Simulation summary

trigonal chromium heminitride (Cr2N) (P-31m) / MS2 / a-axis lattice constant 4.810 angstrom / c-axis length 4.495 angstrom [lab value: a = 4.796, c = 4.47 Å (hexagonal)]